[HSE06 on r²SCAN geometries] low-density a-InGaZnO₄ model with ρ = 5.53 g·cm⁻³, O atom (bonded to 1 In, 1 Ga and 1 Zn; 3.57 Å from the defect) at an O vacancy holding two H (charge 0; as two H on metals; the missing O was bonded to 2 In and 2 Zn; nearest metals In at 2.0 Å, Zn at 2.2 Å, In at 2.3 Å, Zn at 2.5 Å and Zn at 3.5 Å) (remark: such values missed their lab check; a learned potential made the glass): NQCC C_Q for ¹⁷O = 4.32 MHz